[HSE06 (relaxed in HSE06)] F on O's site in amorphous InGaZnO4 of low density (4.75 g/cm³), mean over sites, Fermi level at the conduction band minimum, against ½F2 and ½O2 (remark: a learned potential made the glass; not checked against measurements; some of its traps are shallow in r2SCAN, and may ionise in a larger cell): formation energy (charge -1) = -0.08 eV
[r²SCAN on r²SCAN+rVV10 geometries] amorphous Al2O3 bearing 7.2 fluorine atoms per square nanometer, intact adsorbed SiF4, 0.90 nm⁻² coverage (remark: one small patch, and a learned potential made the glass; the surface is metastable, as it has a lower form; at best metastable, as a reacted form is lower; a bond of the surface opens): shift of the vacuum level by the adsorbate (relative to the adsorbate-free surface) = 0.06 eV
[rev-vdW-DF2] atomic Al on W(110) (remark: this method missed its lab check): formation energy (against Al(s)) = -0.61 eV
[r²SCAN+rVV10] isolated Mo atom on a suspended pristine 1H-MoSe2 monolayer (remark: this method missed its lab check): energy relative to the free atom (at the transition state for passing through) = -0.17 eV, energy relative to bulk Mo (at the transition state for passing through) = 5.82 eV
[HSE06-D3(BJ)//r²SCAN+rVV10] clean Si(001)-2×1, calculated in a cell of four dimers, neutral C atom on Si's site, simulation box cross-sectional area: 1.18 nm2 (remark: its k-points omit Γ, so the gap may be too wide): theoretical gap of the thin slab with its surface states (with C in the top atomic layer) = 0.81 eV, highest occupied level of the slab (with C in the top atomic layer, relative to vacuum) = -5.34 eV, lowest unoccupied level of the slab (with C in the top atomic layer, relative to vacuum) = -4.54 eV, theoretical gap of the thin slab with its surface states (with C in the third atomic layer (between the dimer rows)) = 0.66 eV, highest occupied level of the slab (with C in the third atomic layer (between the dimer rows), relative to vacuum) = -5.40 eV, lowest unoccupied level of the slab (with C in the third atomic layer (between the dimer rows), relative to vacuum) = -4.74 eV
[PBEsol (partly with r²SCAN force constants) + T-matrix and Boltzmann transport] silicon, H on a lattice site (H_Si), q = +1, H relaxed into a vacancy–H_i-like complex, phonon–electron scattering omitted, n_def = 1 × 10^20 cm^-3 (remark: the same calculation in r2SCAN missed its lab check on dopants that give free carriers; from a small supercell, whose images affect the defect strongly; rough, as an atom is too loosely held to be harmonic; sensitive to a small gap between the defect's levels): mean phonon-defect scattering rate (1 THz) = 52 ns⁻¹, mean phonon-defect scattering rate (1.5 THz) = 220 ns⁻¹, mean phonon-defect scattering rate (2 THz) = 57 ns⁻¹, mean phonon-defect scattering rate (3 THz) = 120 ns⁻¹, mean phonon-defect scattering rate (4 THz) = 130 ns⁻¹, mean phonon-defect scattering rate (6 THz) = 130 ns⁻¹
[optB88-vdW//rev-vdW-DF2] breakdown of CCHCHC(CC)CC already adsorbed on ruthenium (10-11) into CCHCHCCC* and C2* (remark: the same calculation in rev-vdW-DF2 missed its lab check; the barrier may be far too high, as the path may not begin at the reactant's lowest pose): activation barrier from the adsorbed reactant = 1.06 eV
[binary-encounter-Bethe (BEB) theory on Hartree-Fock orbitals with an ωB97M-V threshold] gaseous MoCl4(PMe3), name: tetrachloro(trimethylphosphine)molybdenum (remark: not checked against measurements; Hartree-Fock's electronic state may differ from DFT's): peak total electron-impact ionization cross section = 27.9 Å², electron energy at the peak of the ionization cross section = 72 eV
[optB88-vdW//rev-vdW-DF2] Mo(C6H6)(CO)3(ads) → Mo(C6H6)(CO)2(ads) + CO(ads) on O-covered Mo(110), initial O coverage 11.4 atoms nm⁻², slab area 1.75 × 10⁻¹⁴ cm² per cell (remark: this method puts whole depositions too far uphill; the layer rearranges into a higher form than its reference, and a lower one may exist; the layer has a lower arrangement that the search missed): reaction energy (each species adsorbed separately) = -0.97 eV
[DFT-r2SCAN] zinc-blende SiGe in F-43m, C on Si's site next to a vacancy of Si, an ordered alloy, net spin 0 μB at charge 0 and 1 μB at charge -1 (remark: the same atoms are lower as another defect; the spin is unsure; the carrier changes its orbital on the way; such barriers missed their lab check, and real ones can be far lower): Marcus capture barrier (electron capture at charge 0) = 0.42 eV
[HSE06 on r²SCAN geometries] amorphous oxide of In and Ga in the atomic ratio 1:1, O vacancy (charge +1; the missing O was bonded to 3 In and 1 Ga; nearest metals In at 1.9 Å, In at 2.1 Å, Ga at 2.4 Å, In at 2.6 Å and In at 3.8 Å) (remark: not checked against measurements; a learned potential made the glass; this form is never the stable one in HSE06): standard deviation of the whole ESR pattern from In, Ga and H hyperfine splittings = 340.0 mT, standard deviation of the whole ESR pattern from In, Ga and H hyperfine splittings (without the nucleus that adds most) = 40.0 mT, participation ratio of the spin (as a share of a cell of about 180 atoms) = 0.038
[transition-state theory on rev-vdW-DF2//r²SCAN+rVV10] amorphous SiO2 surface with an OH density of 4.1 nm⁻², reaction O-H* + Hf(OtBu)4 → O-Hf(OtBu)3* + tBuOH (Hf(OtBu)4 = tetrakis(tert-butoxo)hafnium) at a full inhibitor layer of bis(dimethylamino)dimethylsilane (bound by SiMe2(NMe2)2 + H* → SiC4H12N* + C2H7N; 2.1 per nm²), 1.45 nm² surface unit cell, gas-phase pressure of 10 Pa (remark: not checked against measurements; crowded by its periodic images; one patch of a glass that a learned potential made; the slab has a lower form; with estimated vibrations): log10 of the net rate per site in s⁻¹, ignoring competing reactions (150 °C) = -18.6, log10 of the net rate per site in s⁻¹, ignoring competing reactions (250 °C) = -16.2, log10 of the net rate per site in s⁻¹, ignoring competing reactions (350 °C) = -14.6
[r²SCAN-D4//ωB97X-D3(BJ)] the gas-phase dissociative ionization e⁻ + AlMeCl2 → AlMeCl + Cl⁺ + 2 e⁻ (remark: not checked against measurements): thermochemical threshold energy at 0 K = 18.05 eV
[scalar-relativistic LDA] an isolated pair of neutral Mn and Tl atoms, lowest electronic state found, classical scattering by the repulsive part of the potential, by centre-of-mass energy (remark: not checked against measurements): momentum-transfer cross section (at 100 eV) = 4.73 Å², momentum-transfer cross section (at 300 eV) = 2.93 Å², momentum-transfer cross section (at 1000 eV) = 1.63 Å², momentum-transfer cross section (at 3000 eV) = 0.896 Å²
[transition-state theory on HSE06-D3(BJ)//r²SCAN+rVV10] amorphous HfO2 surface with an OH density of 6.7 nm⁻², tetrakis(ethylmethylamido)hafnium adsorbed on a full inhibitor layer of aniline (bound by aniline + OH* → C6H6N* + H2O; 4.2 per nm²), less one molecule per cell,, 1.19 nm² of surface per supercell (remark: not checked against measurements; crowded by its periodic images; one patch of a glass that a learned potential made; with estimated vibrations): Arrhenius activation energy of molecular desorption (250 °C) = 0.92 eV, log10 of the rate constant of molecular desorption in s⁻¹ (150 °C) = 9.4, log10 of the rate constant of molecular desorption in s⁻¹ (250 °C) = 11.6, log10 of the rate constant of molecular desorption in s⁻¹ (350 °C) = 13.0
[ωB97M-V//r²SCAN+rVV10] HNEtMe adsorbed on β-Si3N4(0001) with 6.0 NH2 and 6.0 NH per nm², molecular adsorbate, areal density 0.67 nm⁻² (remark: not checked against measurements): adsorption energy (negative if bound) = -0.44 eV
[ωB97M-V//ωB97X-D3(BJ)] gas-phase dissociative electron attachment e⁻ + SiMe3Et → SiMe3⁻ + C2H5 (remark: not checked against measurements): thermochemical threshold energy at 0 K = 2.91 eV
[DD-RSH-CAM] GaAl7N8 in Cm, interstitial Mo, an ordered alloy (remark: the guest may have taken a host atom's site): distance from the Mo atom to its nearest neighbour, N (charge +5) = 1.88 Å
[rev-vdW-DF2] the reaction Rh(acac)(cod)* → Rh(acac)* + cod* on Rh(111), acac: acetylacetonate, cod: 1,5-cyclooctadiene (remark: this method missed its lab check; the path may rise further; only an estimate, as no saddle converged): activation barrier from the adsorbed reactant = 1.58 eV, energy of the transition state relative to the gas-phase reactant = -1.11 eV
[PBE0-D3(BJ)//ωB97X-D3(BJ)] the gas-phase ion-pair formation e⁻ + GeMe3(NC4H8) → GeMe3⁻ + NC4H8⁺ (rearranged) + e⁻, ligand: pyrrolidino (remark: not checked against measurements): thermochemical threshold energy at 0 K = 7.25 eV
[DFT-HSE06] disilicon dinitride oxide in Cmc21, No. 36, P-H pair (P_Si–H_i), charge +1, spin 1/2, about C1 symmetry, nucleus: N with 3 Si at 1.71 to 1.74 Å, 2.54 Å from the atom with the most spin (remark: this charge is never the stable one): isotropic ¹⁴N hyperfine coupling a = 6.26 MHz, axial ¹⁴N hyperfine coupling b (A∥ = a + 2b) = 1.97 MHz, quadrupole coupling eQVzz/h of ¹⁴N = -2.27 MHz, field-gradient asymmetry η = 0.12, net spin on the atom (in its Voronoi cell) = 0.031 electrons, net s spin on the atom (in its PAW sphere) = 0.002 electrons
[transition-state theory on CCSD(T)//PBE0-D3(BJ)] gas-phase reaction In(Me-amd) + H2O → In(OH) + HMe-amd, Me-amd: N,N'-dimethylacetamidinato (remark: not checked against measurements; the saddle lies below the separated products; the reactants first form a complex; the barrier from the reactants' complex may be much higher): log10 of the rate per molecule in s⁻¹ under 100 Pa of the co-reactant (200 °C) = 3.8, log10 of the rate per molecule in s⁻¹ under 100 Pa of the co-reactant (300 °C) = 3.5, log10 of the rate per molecule in s⁻¹ under 100 Pa of the co-reactant (400 °C) = 3.3
[r²SCAN+rVV10] antipolar orthorhombic (Pbca) HfO2 with Ba on 3.12% of the cation sites and compensating vacancies on 1.56% of the O sites, clamped to the polar phase's (001) plane at -2% biaxial strain, in its own lowest orientation, one quasi-random Hf31BaO63 cell (remark: not checked against measurements): shortest edge of the pseudocubic cell = 4.919 Å, middle edge of the pseudocubic cell = 5.148 Å, longest edge of the pseudocubic cell = 5.254 Å
[r²SCAN-D4//ωB97X-D3(BJ)] product complex of the gas-phase ligand exchange Ir(acac)(cod) + Si2H6 → IrH(cod) + CH3C(O)CHC(CH3)OSiH2SiH3, singlet; acac: acetylacetonate, cod: 1,5-cyclooctadiene (remark: not checked against measurements): enthalpy at 298 K relative to the separated reactants = -85.8 kJ/mol